{"formula": "C15H11NO2S6", "sg": "P-1", "xc": "r2SCAN+rVV10 shifted to the HSE06 gap", "theoretical onset energy in excess of the band gap E_g [eV]": 0.05, "direct absorption onset at α = 10 μm⁻¹ [eV]": 3.21, "direct absorption coefficient at 589 nm [per μm]": 0.00, "η_max of an ideal 0.5 μm thick solar cell (direct transitions only) [%]": 9.9}
{"formula": "Cs2PoO3", "sg": "#147", "xc": "HSE06", "theoretical energy band gap [eV]": 4.49}